1. Br-covered Si(001)-2×1, neutral In atom on Si's site, 2.36 nm² cell: r2SCAN+rVV10 average In–host bond length in the topmost atomic layer 2.65 Å, mean In–host bond distance with In in the 2nd atomic layer 2.57 Å, mean bond length of In to its host neighbors in the third layer, inter-row site 2.55 Å, mean bond length of In to its host neighbors in the third layer below a dimer row 2.55 Å, d̄(In–host), fourth layer, inter-row site 2.55 Å, mean host–In bond length for substitutional In in the fourth atomic layer under a dimer row 2.52 Å